First-principles data

compound & system & functional & shortest bond from adsorbate Cl to surface Pd [Å] \\
\hline
Cl atom adsorbed on the clean Pd(111) surface & coverage 0.95 per nm² & r²SCAN+rVV10 & 2.42 \\